Simulation summary

With r2SCAN meta-GGA, we obtain for Na at the coincidence interface of Cu(111) with bcc Ta(110) (most stable site, one solute atom per 0.78 nm², matched at 14:10 surface cells, rotated by 10.2°, Ta strained by 3.1% and -2.7%) (remark: an idealized interface, with no sites tried inside the Ta) a shortest Na-Cu distance from the solute of 2.58 Å, a Bader charge of the Na solute of 0.74 e and a Voronoi volume of the Na solute of 13.3 Å³.